DFT results

orthorhombic As3I5In2Zn4 (space group Pmm2, no. 25)
functional: r²SCAN
magnetic moment: 0.0 μ_B/atom

monoclinic Hg3V2O6 (mercury vanadium oxide) (space group C2/m, no. 12)
functional: r²SCAN
magnetic moment: 0.0 μ_B/atom

beta-Bi2Pd
functional: r²SCAN
magnetic moment: 0.0 μ_B/atom

rhombohedral AsP7 (space group R3, no. 146)
functional: HSE06
magnetic moment: 0.0 μ_B/atom

hexagonal Co-Au compound CoAu3 (space group P-6m2, no. 187)
functional: r²SCAN
magnetic moment: 0.0 μ_B/atom

orthorhombic TlCuZrTe3 (thallium copper zirconium telluride) (space group Cmcm, no. 63)
functional: r²SCAN
magnetic moment: 0.0 μ_B/atom

tetragonal Ba7Bi3O2 (barium bismuth oxide) (space group I4/mmm, no. 139)
functional: r²SCAN+rVV10
magnetic moment: 0.0 μ_B/atom

hexagonal WMoSe4 (tungsten molybdenum selenide) (space group P-6m2, no. 187)
functional: rev-vdW-DF2
magnetic moment: 0.0 μ_B/atom

triclinic BiHI3KO10 (space group P-1, no. 2)
functional: r²SCANh
magnetic moment: 0.0 μ_B/atom

tetragonal B4Nb3O16Ta (space group P-4m2, no. 115)
functional: HSE06
magnetic moment: 0.0 μ_B/atom

tetragonal SrPbS2 (strontium lead sulfide) (space group P4/mmm, no. 123)
functional: r²SCAN+rVV10
magnetic moment: 0.0 μ_B/atom

orthorhombic BGeN4P (space group I2_12_12_1, no. 24)
functional: r²SCAN
magnetic moment: 0.0 μ_B/atom